Calculated properties

In-Ga-O in the amorphous phase (In:Ga at. ratio 1:5), Ga atom (bonded to 4 O; 3.39 Å from the defect) at an O vacancy (charge 0; the missing O was bonded to 3 Ga; nearest metals Ga at 1.4 Å, Ga at 1.8 Å, Ga at 2.2 Å, Ga at 3.4 Å and Ga at 3.4 Å)
functional: r²SCAN
remark: not checked against measurements; a learned potential made the glass; with the core hole its sign may differ
initial-state Ga 1s core-level binding energy shift relative to the Ga average in the defect-free film: -0.01 eV
change in the atom's initial-state Ga 1s binding energy on introducing the defect: 0.31 eV